formula & symmetry & system & method & remark & defect formation energy [eV] \\
\hline
Ti3AgCu4 & Pmm2 & point defect V_Ti⁰ (next to 2 Ag, 7 Cu and 3 Ti), 32-atom supercell, referenced to the pure elements & r²SCAN & - & 1.5 \\
ordered PbSe0.75Te0.25 & I4/mmm & point defect Pb_Se⁰ (site 2 of 2), 40-atom supercell, referenced to the pure elements & MS1 & doubtful: it includes the strain energy of another functional's geometry & 2.3 \\
In2GeSTe2 & P3m1 & point defect V_Te⁰ (next to 6 In), 24-atom supercell, referenced to the pure elements & PET-OMat-S (machine-learned potential) & - & 0.9 \\
Rh3Pt & I4/mmm & point defect V_Rh⁰ (site 1 of 2), platinum-rich, 32 atoms/cell & r2SCAN+D3(BJ) & - & 1.9 \\
Pd3NiGe4 & Pm & neutral Pd vacancy (site 2 of 3), 32-atom cell, from the pure elements & SevenNet-l3i5 (machine-learned potential) & - & 1.2 \\
La2Ag4ZnAl3 & C222 & point defect V_Al⁰ (5-fold site), 30-atom supercell, referenced to the pure elements & vdW-DF2 & doubtful: it includes the strain energy of another functional's geometry & 0.0 \\
ordered In0.5Ga0.375Al0.125As & Pm & point defect V_Ga⁰ (site 1 of 3), 32-atom supercell, referenced to the pure elements & r²SCAN & - & 3.7 \\
Mg5Y6Bi & Immm & point defect V_Y⁰ (next to 1 Bi, 7 Mg and 6 Y), 24-atom supercell, referenced to the pure elements & optB88-vdW & doubtful: it includes the strain energy of another functional's geometry & 1.1 \\